WC run on Ba₃S₂Te (space group P3̄m1) finished: mean electron mass = 0.40 m_e
r²SCAN run on ordered Ba₀.₁₂₅Sr₀.₈₇₅Sn₂ (space group Pm) finished: energy of formation = -0.55 eV/atom